| crystal | symmetry | theory | remark | energy relative to the composition-weighted average of SrO and CaO in their Fm3̄m forms [meV per atom] |
|---|---|---|---|---|
| ordered Sr₀.₇₅Ca₀.₂₅O | Pm3̄m | PBE+D3 | doubtful: it includes the strain energy of another functional's geometry | 35.18 |